{"formula": "dissociation of adsorbed CH3OH into adsorbed CH3O and H on the Al/Ir-terminated IrAl(110) surface", "xc": "harmonic transition-state theory on RPBE//rev-vdW-DF2", "log10(k_f/s⁻¹) at 200 °C": 8.9, "log10(k_f/s⁻¹) at 300 °C": 9.5, "log10(k_f/s⁻¹) at 400 °C": 10.0, "common logarithm of the rate constant of the back reaction in s⁻¹ per site, at 300 °C and unit coverages": 5.2, "log10 of the reaction probability per incident gas molecule at 300 °C": -4.9}
{"formula": "6-atom W cluster on the bare MgO(100) surface", "case": "unreacted on the surface", "xc": "r2SCAN+rVV10", "remark": "this method missed its lab check; the flat form isn't level", "energy of the heaped or upright form less the flat-lying form [eV]": -2.18}
{"formula": "gaseous InHEt", "case": "name: ethylhydridoindium", "xc": "binary-encounter-Bethe (BEB) theory on Hartree-Fock orbitals with an ωB97M-V threshold", "remark": "not checked against measurements", "electron-impact total ionization cross section (TICS) at 8 eV [Å²]": 0.206, "electron-impact total ionization cross section (TICS) at 10 eV [Å²]": 0.690, "electron-impact total ionization cross section (TICS) at 12 eV [Å²]": 1.33, "electron-impact total ionization cross section (TICS) at 15 eV [Å²]": 2.49, "electron-impact total ionization cross section (TICS) at 20 eV [Å²]": 4.78, "electron-impact total ionization cross section (TICS) at 30 eV [Å²]": 7.74}
{"formula": "layer of C adatoms on Si-terminated RhSi (011) (MnP-type, axes b < a < c)", "case": "periodic surface cell of 1.58 square nanometres", "xc": "optB88-vdW//rev-vdW-DF2", "remark": "not checked against measurements; the surface itself rearranges", "integral formation energy per adsorbate at 10.1 nm⁻², CH4(g)/H2(g) references [eV]": 2.93}
{"formula": "H-passivated Si(110) surface with one H bonded to each top-layer Si", "case": "band of the Mo-Cl stretch of Cl bonded to Mo (mixed with the motion of the slab's own bonds; one mode per cell) at the reacting site after the step Si-H* + MoO2Cl2 → Si-MoO2Cl* + HCl, slab model with a cell area of 1.3 nm²", "xc": "r2SCAN+rVV10", "remark": "the product may have lower forms", "harmonic vibrational wavenumber ν̃ [cm⁻¹]": 447, "ν̃_harm with H replaced by ²H [cm⁻¹]": 443}
{"formula": "Br in place of one Ta atom 4.2 Å below the Si-terminated TaSi2(10-12) surface", "case": "Br relaxes off the site", "xc": "rev-vdW-DF2", "remark": "a host atom moved far off its site", "height h of Br above the top atoms of the bare surface [angstrom]": -3.19, "Br displacement from the ideal lattice site [angstrom]": 1.12, "distance from the bromine atom to its nearest silicon neighbor [angstrom]": 2.51, "distance from the bromine atom to its nearest tantalum neighbor [angstrom]": 2.70, "net Bader charge of Br [e]": -0.58, "maximum relaxation distance of any host atom [angstrom]": 1.41}
{"formula": "AlH2(N(CH3)2) adsorbate on the Al-terminated (100) surface of RuAl", "xc": "RPBE//rev-vdW-DF2", "remark": "the same calculation in rev-vdW-DF2 missed its lab check", "adsorption energy, with more negative values meaning stronger binding [eV]": -1.81, "formation energy ΔE_f with respect to solid aluminum and gaseous CH4, NH3 and H2 [eV]": 0.95}
{"formula": "silanol-terminated SiO2(101) in the α-cristobalite structure, α_OH = 4.9 OH/nm² (single silanols only)", "case": "reaction O-SiH2(NHtBu)* → O-SiH2(NH2)* + Me2C=CH2 (alkene elimination; following O-H* + SiH2(NHtBu)2 → O-SiH2(NHtBu)* + tBuNH2; the grafted Si is bonded to one O of the surface), 1.63 nm² simulation cell", "xc": "rev-vdW-DF2//r2SCAN+rVV10", "remark": "not checked against measurements", "reaction energy ΔE_r to the isolated products [eV]": 0.84, "E_rxn, adsorbed final state, no desorption [eV]": 0.60, "product desorption energy [eV]": 0.24}
{"formula": "a-Ta2O5 with an OH site density of 4.7 sites/nm²", "case": "reaction Ru(tmm)(CO)3 → Ru(tmm)(CO)2* + CO (Ru(tmm)(CO)3 = tricarbonyl(trimethylenemethane)ruthenium) at a full inhibitor layer of trimethoxy(propyl)silane (bound by Si(nPr)(OMe)3 + H* → SiC5H13O2* + CH4O; 1.6 per nm²), lateral cell area 1.27 nm², under 10 Pa of gas", "xc": "transition-state theory on rev-vdW-DF2//r2SCAN+rVV10", "remark": "not checked against measurements; an unconfirmed saddle; one patch of a glass that a learned potential made; the slab has a lower form; with estimated vibrations", "log10 of the net rate per site in s⁻¹ at 150 °C, ignoring competing reactions": -14.6, "log10 of the net rate per site in s⁻¹ at 250 °C, ignoring competing reactions": -12.0, "log10 of the net rate per site in s⁻¹ at 350 °C, ignoring competing reactions": -10.2}
{"formula": "polar orthorhombic (Pca21) HfO2 with Ce on 12.5% of the cation sites, with the dopants filling adjacent cation planes in turn, normal to the polar phase's b axis", "case": "stress-free, Hf28Ce4O64 cell, lowest unconstrained path found for polarization reversal in 32 formula units", "xc": "r2SCAN+rVV10", "remark": "not checked against measurements", "polarization switching barrier [meV per formula unit]": 50.9}
{"formula": "the reaction CH3NH* → CH2NH* + H* on Ru(0001)", "xc": "rev-vdW-DF2", "remark": "not checked against measurements", "ΔE_rxn (species adsorbed separately) [eV]": -0.25}
{"formula": "conversion of adsorbed Mo(acac)2 and adsorbed O to adsorbed Mo(CH3C(O)CHC(CH2)O)(acac) and adsorbed OH on Mo(321)", "case": "acac: acetylacetonate", "xc": "RPBE//rev-vdW-DF2", "remark": "this method puts whole depositions too far uphill", "ΔE_rxn (species adsorbed separately) [eV]": -0.12}
{"formula": "zinc blende indium(III) phosphide", "case": "Ti incorporated on the In sublattice, lowest-energy configuration for each charge state", "xc": "HSE06", "ΔE_f (q = 0) at a hydrostatic volume change ΔV/V_0 = -1.5% [meV]": -36, "ΔE_f (q = 0) at a hydrostatic volume change ΔV/V_0 = +1.5% [meV]": 34, "change in defect formation energy at -2% biaxial strain in the (001) plane, most favorable orientation, charge state 0 [meV]": -87, "change in defect formation energy at +2% biaxial strain in the (001) plane, most favorable orientation, charge state 0 [meV]": 14, "E_form(ε = -1%) − E_form(ε = 0), uniaxial σ ∥ [110], q = 0, lowest-energy orientation [meV]": -20, "E_form(ε = +1%) − E_form(ε = 0), uniaxial σ ∥ [110], q = 0, lowest-energy orientation [meV]": 5}
{"formula": "InGaZnO4 (amorphous, OH coverage 6.9 nm⁻²)", "case": "reaction O-H* + SnMe4 → O-SnMe3* + CH4 (first ligand exchange), computational cell spanning 1.16 nm^2", "xc": "r2SCAN+rVV10", "remark": "one patch of a glass that a learned potential made", "zero-point energy correction to the activation barrier from the adsorbed state [eV]": -0.11, "ΔZPE (separated reactants → transition state) [eV]": -0.10, "ZPE correction to the pre-reaction adsorption energy [eV]": 0.01, "ΔZPVE from isolated reactants to isolated products [eV]": -0.04}
{"formula": "shorted FeCAP made of (001)-oriented Pca21 Hf0.5Zr0.5O2 and W(110) electrodes", "case": "thickness 8 cation planes, chemically ordered alloy, bcc-W strained in plane to the ferroelectric, atomically sharp interfaces, monodomain, polarization with respect to the cubic fluorite phase", "xc": "PBEsol on r2SCAN+rVV10 geometries", "remark": "the same calculation in r2SCAN+rVV10 missed its lab check; includes any change in the interface's bonding", "n-type Schottky barrier for P away from the electrode relative to P toward it [eV]": -0.24}
{"formula": "(001) twin interface in beta-Ga2O3", "xc": "r²SCAN", "remark": "not checked against measurements", "ideal work of separation referenced to relaxed pristine surfaces [J/m^2]": 1.83, "single-crystal cleavage work parallel to the boundary planes [J/m^2]": 2.68}
{"formula": "Al-to-Rh ligand transfer on Al/Rh-terminated RhAl(110) (Al(CH3CH(CH2)CH3)3Cl* + RhCl2* → Al(CH3CH(CH2)CH3)2Cl* + Rh(CH3CH(CH2)CH3)Cl2*)", "xc": "harmonic transition-state theory on r2SCAN+rVV10//rev-vdW-DF2", "remark": "the same calculation in rev-vdW-DF2 missed its lab check on barriers; a much lower path may exist; further bonds break past the saddle", "200 °C forward rate constant per site at unit coverages, log10(k/s⁻¹)": -0.8, "300 °C forward rate constant per site at unit coverages, log10(k/s⁻¹)": 1.6, "400 °C forward rate constant per site at unit coverages, log10(k/s⁻¹)": 3.4}
{"formula": "w-Al0.75Sc0.25N:Y with Y at 16.7% of cation sites", "case": "(0001) film, +1% biaxial strain, one Al28Sc12Y8N48 SQS, single-domain", "xc": "GGA-PBEsol", "remark": "the same calculation in r2SCAN+rVV10 missed its lab check", "out-of-plane d33,f of a substrate-clamped film [pm/V]": 19.36}
{"formula": "bare Cu(111)", "case": "reaction HfCp(NMe2)3 → Hf(C5H5)(NMe2)2* + NMe2* (HfCp(NMe2)3 = (cyclopentadienyl)tris(dimethylamido)hafnium) at a full inhibitor layer of butanethiol (bound by BuSH → C4H9S* + ½ H2; 6.1 per nm²), less one molecule per cell,, 1.48 nm² cell, gas at 10 Pa", "xc": "transition-state theory on optB88-vdW//r2SCAN+rVV10", "remark": "not checked against measurements; a surface atom is drawn up, over an unknown barrier; from a constrained structure, not a true saddle; its electronic state is in doubt; with estimated vibrations", "log10 of the rate constant from the adsorbed state in s⁻¹ at 250 °C": -26.1}
{"formula": "ZnO (bulk)", "sg": "P63mc", "case": "etch reaction ZnO(s) + 2 Hacac(g) → Zn(acac)2(g) + H2O(g)", "xc": "ωB97M-V//r2SCAN+rVV10", "remark": "only r2SCAN+rVV10 has a lab check's verdict", "overall reaction energy per atom removed [eV]": 0.22}
{"formula": "a-Al2O3 with an OH site density of 7.2 sites/nm²", "case": "reaction O-H* + Hf(NMe2)4 → O-Hf(NMe2)3* + HNMe2 (Hf(NMe2)4 = tetrakis(dimethylamido)hafnium) at a full inhibitor layer of acetylacetone (enol) (bound by Hacac + OH* → C5H7O2* + H2O; 3.6 per nm²), less one molecule per cell,, 1.11 nm² periodic slab model", "xc": "HSE06-D3(BJ)//r2SCAN+rVV10", "remark": "not checked against measurements; one patch of a glass that a learned potential made; the separated products may be too high; the slab has a lower form", "ΔE, separated reactants → separated products [eV]": -0.31}
{"formula": "Mg2Ir5AlB2", "sg": "P4/mbm", "case": "r2SCAN structure", "xc": "HSE06 + Boltzmann transport with a constant mean free path", "remark": "the same calculation in r2SCAN missed its lab check; so anisotropic that a polycrystal's value can lie far from the mean", "295 K Hall concentration (unsigned, from the mean Hall coefficient) [×10²² cm⁻³]": 2.42, "Hall mobility at 295 K normalized to a 1 nm mean free path [cm²/(V s)]": 1.48}
{"formula": "w-Al0.83Sc0.17N:Lu with Lu at 12.5% of cation sites", "case": "0 GPa, one Al34Sc8Lu6N48 quasirandom supercell, spatially uniform +P to −P switching through P6_3/mmc", "xc": "GGA-PBEsol", "remark": "the same calculation in r2SCAN+rVV10 missed its lab check; real films switch at far lower fields", "homogeneous-switching coercive field from the path's steepest slope, forward [MV/cm]": 12.8, "backward-switching intrinsic E_c, from the steepest gradient of the energy–polarization path [MV/cm]": 13.8}
{"formula": "monoclinic HfO2", "sg": "P21/c", "case": "F on O's site, in its lowest form at each charge", "xc": "HSE06", "remark": "not checked against measurements", "relaxation volume ΔV_rel of the 0 charge state [Å3]": 2.2}
{"formula": "CH3CH2CH3(ads) on Ni(111)", "xc": "optB88-vdW//rev-vdW-DF2", "remark": "the same calculation in rev-vdW-DF2 missed its lab check", "adsorption energy, with more negative values meaning stronger binding [eV]": -0.44, "formation energy w.r.t. CH4(g) + H2(g) [eV]": 0.90}
{"formula": "Nb_Mo-V_Te defect pair in a free-standing 2H-MoTe2 monolayer", "xc": "dielectric-dependent range-separated hybrid r2SCAN", "favoured charge state q for E_F in the middle of the gap [e]": -1, "maximum stable defect charge q_max [e]": 0.00, "lowest accessible stable charge state q [e]": -1}
{"formula": "an O vacancy near the interface of amorphous HfO2 on amorphous In3GaZn2O8", "case": "0.7 Å into the amorphous In3GaZn2O8 from interface 2, at a site bonded to 1 Hf + 3 In, Fermi level at the VBM of amorphous In3GaZn2O8, against O2 molecules", "xc": "HISS", "remark": "one site in one model; not checked against measurements", "defect formation energy E_f for q = +1 [eV]": 1.32, "defect formation energy E_f for q = 0 [eV]": 4.00}
{"formula": "Sc-substituted GaN in the rocksalt structure (Sc cation-site fraction 41.7%)", "case": "fully relaxed Ga28Sc20N48 supercell, one special quasi-random structure", "xc": "HSE06 on r2SCAN+rVV10 geometries", "remark": "the same calculation in r2SCAN+rVV10 missed its lab check", "energy difference from the wurtzite phase, E − E_wurtzite [meV per formula unit]": 296.6}
{"formula": "Ti(CH3NCH2)(N(CH3)2) adsorbed on Si-terminated TiSi(210) (axes b < c < a)", "xc": "rev-vdW-DF2", "remark": "this method missed its lab check", "formation energy ΔE_f with respect to solid titanium and gaseous CH4, NH3 and H2 [eV]": 1.66}
{"formula": "gas-phase electron-impact dissociative ionization e + RuCl2Br2 → RuCl2Br⁺ + Br + 2e", "xc": "CCSD(T)//ωB97X-D3(BJ)", "remark": "not checked against measurements; some of this molecule's thresholds have a large triples correction; a ground state's spin is unsure", "minimum energy thermochemically required for the reaction at 0 K [eV]": 11.30}
{"formula": "SiHF2 adspecies on the Si termination of tetragonal WSi2(112)", "xc": "r2SCAN+rVV10//rev-vdW-DF2", "remark": "the same calculation in rev-vdW-DF2 missed its lab check", "formation energy relative to HF(g), SiH4(g) and H2(g) [eV]": -3.47}
{"formula": "antiparallel SnS2/ZrS2 heterobilayer (SnS2 on top) sliding from AbC AcB to AbC BaC stacking", "case": "stacking order: bottom → top, anions: uppercase, in-plane lattices: strained to match", "xc": "optB86b-vdW", "remark": "not checked against measurements; sensitive to the choice of valence shells", "interlayer binding energy (in AbC AcB stacking) [meV/Å²]": 20.92, "sliding barrier (out of AbC AcB stacking) [meV per unit cell]": 21.52, "sliding barrier per area (out of AbC AcB stacking) [meV/Å²]": 1.853, "sliding barrier (out of AbC BaC stacking) [meV per unit cell]": 7.92, "peak interlayer shear stress (out of AbC AcB stacking) [MPa]": 393}